{"formula": "La4FeIr5", "sg": "C2/m", "xc": "DFT-r2SCAN", "energy of formation [eV/atom]": -0.67}
{"formula": "Ti2ZnPb", "sg": "Cmmm", "xc": "DFT-r2SCAN", "energy of formation [eV/atom]": 0.08}